Calculated properties

Rb$_{6}$O$_{2}$Br$_{4}$ (No. 167) by r²SCAN+rVV10 -> calculated electronic band gap 1.31 eV
Zr$_{3}$Ba$_{2}$Ra$_{3}$O$_{11}$ (No. 99) by HSE06 hybrid DFT -> calculated electronic band gap 4.63 eV
BeCo$_{2}$Fe (No. 225) by r2SCAN meta-GGA -> calculated electronic band gap 0.00 eV
CoPS (No. 29) by DD-RSH-CAM -> calculated electronic band gap 2.23 eV; vs experimental value: CoPS (pyrite-type derivative, tetragonal): band gap = 0.4 eV (298 K)
Hg$_{2}$As$_{3}$I (No. 15) by HSE06 hybrid DFT -> calculated electronic band gap 1.36 eV
Mn$_{2}$CO$_{6}$Se (No. 11) by r²SCAN+U -> calculated electronic band gap 3.72 eV
cubic CeBaO$_{3}$ by DD-r²SCANH with spin-orbit coupling -> calculated electronic band gap 4.58 eV; vs experimental value: CeBaO3 (perovskite, Pnma): band gap = 3.2 eV
GeNBr (No. 29) by r2SCAN meta-GGA -> calculated electronic band gap 3.09 eV
AlSbTe (No. 6) by r²SCANh -> calculated electronic band gap 1.87 eV
Fe$_{2}$BiAcO$_{6}$ (No. 146) by r²SCAN+rVV10 -> calculated electronic band gap 1.65 eV
RuTa2S4 (Pnnm) by HSE06 hybrid DFT -> calculated electronic band gap 0.00 eV
V$_{3}$Sc$_{2}$Si$_{4}$ (No. 14) by r2SCAN meta-GGA -> calculated electronic band gap 0.00 eV